Computed values

| Compound | Symmetry | Case | Functional | Remark | Result |
|---|---|---|---|---|---|
| ZnO | - | titanium substitutional on zinc, in the growth limit that most favours this defect | r2SCAN with HSE06 band edges | further charges may be stable | formation energy in the +1 charge state with the Fermi level at the valence band maximum -1.79 eV; formation energy in the 0 charge state with the Fermi level at the valence band maximum 0.71 eV |
| AlGdO3 | Imma | - | r2SCAN+SOC | - | magnetic anisotropy constant K 0.0075 MJ/m³; magnetocrystalline anisotropy (MCA) 0.0024 meV per magnetic atom |
| Zr4FeRh | P4/mcc | - | r2SCAN+SOC | - | orbital contribution to the Fe magnetic moment with spins oriented along the a axis 0.029 μB |
| CdS2O7 | P21/c | at 300 kelvin | DFT (r2SCAN) | - | frequency below which phonons contribute 50% of κ_L 35 cm-1; frequency below which phonons contribute 90% of κ_L 125 cm-1 |